Simulation summary

Calculations on a neutral Cu interstitial in LaMnSbO6 (P312) (27-atom cell, from the pure elements) with HSE (remark: doubtful: it includes the strain energy of another functional's geometry) yield an energy of formation of 2.09 eV.
Calculations on the (0001) surface of IrPd3As8 (R-3) (10.4 Å film) with GGA-PBEsol yield a calculated E_g of 0.00 eV.